Formula, System, Functional, Remark, "Core-level C 1s binding-energy shift (relative to C bonded to 2 H, C and S in gaseous EtSH) [eV]"
low-cristobalite SiO2 (101) facet terminated by single silanols at 4.9/nm², "C atom (in C2H5S; bonded to 2 H, C and S) of the adsorbed product of the step OH* + EtSH → SEt* + H2O, surface coverage 0.61 nm⁻²", PBEsol ΔSCF on r2SCAN+rVV10 geometries, not checked against measurements; the product may have lower forms, -0.35